Simulation summary

At the r²SCAN level, Li5Ni7O12 (P1) (remark: the magnetic order is undecided) shows a maximum local magnetic moment of 1.51 μB, a spontaneous magnetization of 0.17 T, a spin polarization ratio at the Fermi energy (absolute value) of 61 % and an energy by which FM order is favored over the best competing order of -3 meV per magnetic atom.

According to r²SCAN, Sc7HfB16 (P6/mmm) has a net magnetization of 0.00 μ_B/atom.